With r²SCAN, we obtain for CoPdAu2Sn4 (C2/m) a density of states within about 0.2 eV of the Fermi level of 0.476 states/eV per atom. Calculations on Zr3S2Se4 (P3m1) with mBEEF (remark: doubtful: it includes the strain energy of another functional's geometry) yield an energy of formation of -1.53 eV per atom. Calculations on BaSrCaFeSe6 (P42/mmc) with SOGGA yield a density of states within about 0.4 eV of the Fermi level of 0.801 states/eV per atom, a spin polarisation near the Fermi level of -37.00 % and a largest spin moment on one atom of 1.838 μB. Calculations on Y6Au4AlGa (Pmmm) with r²SCAN yield a density of states within about 0.4 eV of the Fermi level of 0.526 states/eV per atom and an energy relative to the I4/mmm order of -3.478 meV/atom. With r2SCAN50, we obtain for kiddcreekite (Cu6SnWS8) a calculated band gap of 4.38 eV. Calculations on γ-TaNO ((100) biaxial strain, ε = +1.6%) with PBEsol (remark: doubtful) yield a hole mass (harmonic mean over directions) of 1.122 m_e. With MACE-MPA-0 (machine-learned potential), we obtain for MoCo5Si4 (P4/mmm) a lowest optical phonon at the zone centre (negative if imaginary) of 81.03 cm⁻¹. Calculations on SnH2F2 (C2/c) (under 4 GPa pressure) with HSE06+D3 yield a mean electron mass of 0.76 electron masses. Calculations on Ru2Ge (P63/mmc) with LAK yield a net moment of 0.52 μB per atom. Calculations on Mg2NiO3 (P-3m1) with LDA yield a net moment of 0.33 μB per atom. With r²SCAN, we obtain for FeCuSn (Cmcm) a net moment of 0.00 μB per atom. Calculations on MgInSnSb (P4mm) ([001] axis strained uniaxially by -0.75%) with PET-MAD-S 1.6 (machine-learned potential) yield a volume of 25.4 Å³ per atom. Calculations on HfAuAg (I4mm) with PBEsol yield a volume of 17.9 Å³ per atom. With HSE06, we obtain for MoRu6Co3 (P3m1) a density of states within about 0.2 eV of the Fermi level of 0.527 states/eV per atom, a spin polarisation near the Fermi level of 3.67 % and a largest spin moment on one atom of 2.271 μB. Calculations on Rb4KNaSb2 (P-6m2) with PET-OMAD-S (machine-learned potential) yield an energy of formation of -0.39 eV per atom. Calculations on strontium dibromide (R-3m) with r2SCAN+D3(BJ) yield a shear modulus (Hill average) of 6.94 GPa, a Young's modulus (Hill average) of 17.99 GPa, an elastic constant C11 of 33.64 GPa, an elastic constant C12 of 11.47 GPa and an elastic constant C13 of 10.97 GPa. With MACE-MPA-0+D3(BJ) (machine-learned potential), we obtain for C6H17SbN2O5 (P-1) a volume of 9.3 Å³ per atom. With PET-OMat-S (machine-learned potential), we obtain for La2CoAg (P21/m) ([010] axis strained uniaxially by +1.5%) (remark: doubtful: it relaxed to a cell whose proportions differ from the given one's by over 8%) a volume of 25.8 Å³ per atom. With SevenNet-l3i5 (machine-learned potential), we obtain for PbSnSTe (R3m) a volume of 29.7 Å³ per atom. Calculations on C2H2N6O4 (P21/c) (under 4 GPa pressure) with HSE06+D3(BJ) (remark: without LO-TO splitting) yield a top optical phonon of 3243 cm⁻¹. Calculations on Ca2IrGaO6 (C2/m) (-0.75% biaxial strain in the (010) plane) with GAM yield a net moment of 0.20 μB per atom. Calculations on Co3Al2 (P4/mmm) (under biaxial strain of +1.5% in the (001) plane, other dimensions fixed) with OFR2 yield a net moment of 0.46 μB per atom. Calculations on Pb3Hg2S2Te3 (Cm) with PBEsol (remark: doubtful: a label or description may not fit the structure that was computed) yield a mean distance from the Hg site to its first shell of neighbours of 2.920 Å. With MS-PBEl, we obtain for SrIn4Ge3 (P4/mmm) an energy of formation of -0.12 eV per atom. With PBEsol, we obtain for ZrTi3O8 (Pm) (+1.2% uniaxial strain along [010]) a volume of 12.2 Å³ per atom. Calculations on Ag5Cu (P4/mmm) with r²SCAN yield a volume of 16.3 Å³ per atom. Calculations on LaZnGa2Al4 (P4/mmm) with PBEsol yield a lowest optical phonon at the zone centre (negative if imaginary) of 67.66 cm⁻¹. Calculations on MgZnPt3Si (R3m) with r²SCAN (remark: doubtful) yield a density of states within about 0.2 eV of the Fermi level of 0.174 states/eV per atom. Calculations on CoPd3 (I4/mmm) with HSE06 (remark: doubtful: it includes the strain energy of another functional's geometry) yield an energy of formation of -0.25 eV per atom. Calculations on Bi4STe5 (Cm) with r2SCAN+D3(BJ) yield a volume of 33.6 Å³ per atom. With LDA+U, we obtain for ZrGeO4 (Cm) a calculated smallest direct gap of 3.221 eV. Calculations on Ag2CdSnTeS2Se (Cm) (+1.2% uniaxial strain along [010]) with PET-MAD-S 1.6+D3(BJ) (machine-learned potential) yield a volume of 27.0 Å³ per atom.